Simulation summary

PdSnTh (space group P63mc, hexagonal) was studied in r2SCAN, where its formation energy equals -0.92 eV per atom.

AuBr6LuRb2 (space group I4/mmm, tetragonal) was studied in r2SCAN+rVV10, where its formation energy equals -1.58 eV per atom.

Within r2SCAN, Mn2O6Si (space group P42/mnm, tetragonal) is found to have a formation energy of -2.29 eV per atom.

Within r2SCAN, RbNaFe2O4 (space group Pc) is found to have a formation energy of -1.75 eV per atom.

Within PBE, TaRhSi (space group Pnma) is found to have a formation energy of -0.84 eV per atom.

Within PBE, BrNaO4 (space group Cmcm, orthorhombic) is found to have a formation energy of -0.29 eV per atom.

Ba3O11Sr3Ta2 (space group P1, triclinic) was studied in HSE06, where its formation energy equals -2.98 eV per atom.

Within r2SCAN, Be5ZnZr3 (space group P-6m2, hexagonal) is found to have a formation energy of -0.20 eV per atom.

Within r2SCAN, F6KTl2Y (space group Fm-3m, cubic) is found to have a formation energy of -3.07 eV per atom.

Within PBE, CoSnY (space group P-62m, hexagonal) is found to have a formation energy of -0.48 eV per atom.

CeHf3N4 (space group I4/mmm, tetragonal) was studied in r2SCAN, where its formation energy equals -1.74 eV per atom.

Cd3Ni2F12 (space group R3) was studied in r2SCAN+U, where its formation energy equals -2.17 eV per atom.

Within r2SCAN, Na5O8SV (space group Pmn21, orthorhombic) is found to have a formation energy of -2.15 eV per atom.

Within r2SCAN, MgO3V (space group R-3, rhombohedral) is found to have a formation energy of -2.79 eV per atom.

Within r2SCAN, BN5Sr2 (space group P-6m2, hexagonal) is found to have a formation energy of -0.80 eV per atom.

Within r2SCAN+rVV10, AuCl2K (space group I4/mcm, tetragonal) is found to have a formation energy of -1.29 eV per atom.